amorphous phase of InGaZnO$_{4}$ (270 K/ps quench), O atom (neighbours Ga at 1.82 Å (which has 4 O), In at 2.10 Å (5 O), In at 2.25 Å (6 O); 2.72 Å from the defect) at interstitial H (charge -1; as H on metal; nearest metals In at 1.8 Å, In at 1.9 Å, In at 2.6 Å, Zn at 3.2 Å and In at 3.6 Å); LAK on r²SCAN geometries (remark: such values missed their lab check; a learned potential made the glass; usually not the lowest form at this charge); quadrupole coupling C_Q of ¹⁷O 3.70 MHz; field-gradient asymmetry η 0.34